PET-OMat-S (machine-learned potential) gives hexagonal La2CuNiSb2 (P-6m2) a ΔH_f of -0.84 eV/atom.

r2SCAN gives orthorhombic Mg2AsN3 (Cmc21) a volume per atom of 12.0 Å3/atom.

PBEsol predicts that tetragonal Ba2SrNa (P4mm) has a c-axis Drude plasma frequency of 1.659 eV, a directionally averaged resistivity–mean free path product of 30.54 10⁻¹⁶ Ω m², a resistivity–mean free path product in the basal plane of 25.68 10⁻¹⁶ Ω m², a ρ_0λ along c of 49.12 10⁻¹⁶ Ω m², a Poisson's ratio ν_H in the Hill approximation of 0.289 and a longitudinal wave velocity of the polycrystalline aggregate of 2.258 km/s.

LDA gives rhombohedral BaPdAgGa (R3m) a ΔH_f of -0.47 eV/atom.